Crystal; Symmetry; Theory; Remark; Highest optical phonon frequency at Γ [cm⁻¹]
CuZrN₂; P3m1; PET-MAD-S 1.6 (machine-learned potential); without LO-TO splitting; 686
CoCu₅Ni₂; I4/mmm; PBEsol; without LO-TO splitting; 286
ordered AuNbSe₀.₅S₂.₅; Cm; SevenNet-0 (machine-learned potential); without LO-TO splitting; 348
Cs₂HfO₃; Cmcm; r2SCAN; without LO-TO splitting; 704